DFT-PBE run on InGaS3 (R32) finished: second-order elastic constant C33 = 120.4 GPa, second-order elastic constant C44 = 16.79 GPa, VRH Poisson's ratio = 0.358, longitudinal wave velocity of the polycrystalline aggregate = 4.914 km s⁻¹, aggregate shear-wave velocity VS = 2.308 km s⁻¹, Debye temperature from elastic constants = 281.4 K
PBEsol+D3 run on SnZnSe2 (R3m, No. 160) finished: second-order elastic constant C33 = 63.01 GPa, second-order elastic constant C44 = 10.68 GPa, VRH Poisson's ratio = 0.320
DFT-PBE run on HfTaNbC3 (I4mm, No. 107) finished: second-order elastic constant C33 = 634.7 GPa, second-order elastic constant C44 = 177.7 GPa, VRH Poisson's ratio = 0.212, longitudinal wave velocity of the polycrystalline aggregate = 6.947 km s⁻¹, aggregate shear-wave velocity VS = 4.198 km s⁻¹, Debye temperature from elastic constants = 609.9 K
DFT (LDA) run on kesterite copper zinc germanium selenide finished: second-order elastic constant C33 = 102.8 GPa, second-order elastic constant C44 = 43.76 GPa
DFT-PBEsol run on InAlS3 (R32, No. 155) finished: second-order elastic constant C33 = 143.9 GPa, second-order elastic constant C44 = 31.77 GPa, maximum phonon frequency at Γ (simulation cell) = 370.9 cm^-1, VRH Poisson's ratio = 0.325, longitudinal wave velocity of the polycrystalline aggregate = 5.883 km s⁻¹, aggregate shear-wave velocity VS = 2.998 km s⁻¹
DFT (LDA) run on PbZnTe2 (P63mc) finished: second-order elastic constant C33 = 34.28 GPa, second-order elastic constant C44 = 5.33 GPa, VRH Poisson's ratio = 0.313
DFT-PBEsol run on ScInN2 (P3m1, No. 156) finished: second-order elastic constant C33 = 156.7 GPa, second-order elastic constant C44 = 48.48 GPa
DFT-PBEsol run on Li4TaBiV2O12 (R3, No. 146) finished: second-order elastic constant C33 = 218.6 GPa, second-order elastic constant C44 = 41.19 GPa, maximum phonon frequency at Γ (simulation cell) = 873.3 cm^-1, VRH Poisson's ratio = 0.287, longitudinal wave velocity of the polycrystalline aggregate = 5.483 km s⁻¹, aggregate shear-wave velocity VS = 2.997 km s⁻¹
DFT-PBEsol run on Au5CuSn6 (P-3m1) finished: second-order elastic constant C33 = 166.1 GPa, second-order elastic constant C44 = 33.89 GPa
DFT-PBEsol run on WCu5 (P6322, No. 182) finished: second-order elastic constant C33 = 306.9 GPa, second-order elastic constant C44 = 34.92 GPa, VRH Poisson's ratio = 0.377, longitudinal wave velocity of the polycrystalline aggregate = 4.789 km s⁻¹, aggregate shear-wave velocity VS = 2.126 km s⁻¹, Debye temperature from elastic constants = 310.2 K
DFT-PBEsol run on scandium aluminate (R3c, No. 161) finished: second-order elastic constant C33 = 250.8 GPa, second-order elastic constant C44 = 104.1 GPa, maximum phonon frequency at Γ (simulation cell) = 699.9 cm^-1, VRH Poisson's ratio = 0.269, longitudinal wave velocity of the polycrystalline aggregate = 8.950 km s⁻¹, aggregate shear-wave velocity VS = 5.029 km s⁻¹; vs observed: ScAlO3 (Pnma): longitudinal speed of sound = 9.25 km/s (polycrystal, bulk density 4.15 g/cm3), transverse speed of sound = 4.86 km/s (polycrystal, bulk density 4.15 g/cm3)
DFT-PBEsol run on Hf3Nb2C5 (R-3m, No. 166) finished: second-order elastic constant C33 = 516.9 GPa, second-order elastic constant C44 = 226.1 GPa, VRH Poisson's ratio = 0.203
DFT-PBE run on Al2CS (R3m, No. 160) finished: second-order elastic constant C33 = 145.3 GPa, second-order elastic constant C44 = 42.30 GPa
DFT-PBE run on HfZrN2 (P-6m2) finished: second-order elastic constant C33 = 528.3 GPa, second-order elastic constant C44 = 113.5 GPa
DFT (LDA) run on BiSbTe2Se (R3m, No. 160) finished: second-order elastic constant C33 = 58.40 GPa, second-order elastic constant C44 = 38.23 GPa, maximum phonon frequency at Γ (simulation cell) = 171.1 cm^-1, VRH Poisson's ratio = 0.248
PBE+D3(BJ) run on HfZr3P4I4 (P3m1) finished: second-order elastic constant C33 = 48.82 GPa, second-order elastic constant C44 = 14.42 GPa, maximum phonon frequency at Γ (simulation cell) = 326.2 cm^-1, E_mix (ref. ZrPI and HfPI, both P3m1) = 0.196 meV/atom, VRH Poisson's ratio = 0.204
DFT-PBEsol run on CoCuAl3 (P3m1, No. 156) finished: second-order elastic constant C33 = 287.1 GPa, second-order elastic constant C44 = 83.75 GPa
DFT-PBEsol run on Ni2AuInBi (P3m1, No. 156) finished: second-order elastic constant C33 = 157.0 GPa, second-order elastic constant C44 = 43.27 GPa, VRH Poisson's ratio = 0.354, longitudinal wave velocity of the polycrystalline aggregate = 3.710 km s⁻¹, aggregate shear-wave velocity VS = 1.761 km s⁻¹, Debye temperature from elastic constants = 226.1 K
DFT-PBEsol run on Li4MgHg2Ge (R3m, No. 160) finished: second-order elastic constant C33 = 97.13 GPa, second-order elastic constant C44 = 20.17 GPa
DFT-PBEsol run on Ti4CdAlC2 (P-6m2, No. 187) finished: second-order elastic constant C33 = 252.0 GPa, second-order elastic constant C44 = 57.68 GPa
DFT-PBE run on Nb2WCrN2 (P4mm, No. 99) finished: second-order elastic constant C33 = 510.6 GPa, second-order elastic constant C44 = 131.1 GPa, VRH Poisson's ratio = 0.261, longitudinal wave velocity of the polycrystalline aggregate = 7.026 km s⁻¹, aggregate shear-wave velocity VS = 3.995 km s⁻¹, Debye temperature from elastic constants = 579.1 K
DFT-PBE run on SnGe4C (P3m1, No. 156) finished: second-order elastic constant C33 = 146.3 GPa, second-order elastic constant C44 = 35.48 GPa
DFT (LDA) run on Ba2TiNbS6 (P-3m1, No. 164) finished: second-order elastic constant C33 = 160.7 GPa, second-order elastic constant C44 = 2.49 GPa
GFN1-xTB (tight binding) run on SnSi5C4Ge2 (P3m1) finished: second-order elastic constant C33 = 284.8 GPa, second-order elastic constant C44 = 32.43 GPa
PBE+D4 run on Cd3Hg2Te5 (R3m) finished: second-order elastic constant C33 = 61.73 GPa, second-order elastic constant C44 = 9.85 GPa, VRH Poisson's ratio = 0.371
DFT-PBEsol run on PtNi4Al5 (P4/mmm, No. 123) finished: second-order elastic constant C33 = 219.0 GPa, second-order elastic constant C44 = 115.9 GPa, VRH Poisson's ratio = 0.329, longitudinal wave velocity of the polycrystalline aggregate = 5.942 km s⁻¹, aggregate shear-wave velocity VS = 2.997 km s⁻¹, Debye temperature from elastic constants = 434.0 K
DFT-PBEsol run on MgCdZnO3 (P3m1, No. 156) finished: second-order elastic constant C33 = 221.6 GPa, second-order elastic constant C44 = 20.35 GPa
DFT-PBE run on LiAgS (I4/mmm, No. 139) finished: second-order elastic constant C33 = 49.76 GPa, second-order elastic constant C44 = 1.26 GPa, maximum phonon frequency at Γ (simulation cell) = 435.1 cm^-1, VRH Poisson's ratio = 0.407
DFT (LDA) run on YTaC2 (R-3m, No. 166) finished: second-order elastic constant C33 = 450.7 GPa, second-order elastic constant C44 = 179.6 GPa
DFT-PBE run on Be5Zr (P6/mmm, No. 191) finished: second-order elastic constant C33 = 269.3 GPa, second-order elastic constant C44 = 160.0 GPa, VRH Poisson's ratio = 0.154, longitudinal wave velocity of the polycrystalline aggregate = 8.768 km s⁻¹, aggregate shear-wave velocity VS = 5.609 km s⁻¹, Debye temperature from elastic constants = 840.9 K
GFN1-xTB (tight binding) run on HfGeSi4N8 (R3m, No. 160) finished: second-order elastic constant C33 = 373.8 GPa, second-order elastic constant C44 = 132.1 GPa, maximum phonon frequency at Γ (simulation cell) = 736.5 cm^-1, E_mix (ref. GeSi2N4 and HfSi2N4, both R3m) = -273.6 meV/atom, VRH Poisson's ratio = 0.219, longitudinal wave velocity of the polycrystalline aggregate = 8.172 km s⁻¹
DFT-PBEsol run on Mo3CrN4 (P-3m1, No. 164) finished: second-order elastic constant C33 = 813.2 GPa, second-order elastic constant C44 = 238.1 GPa, VRH Poisson's ratio = 0.244, longitudinal wave velocity of the polycrystalline aggregate = 8.872 km s⁻¹, aggregate shear-wave velocity VS = 5.161 km s⁻¹, Debye temperature from elastic constants = 808.6 K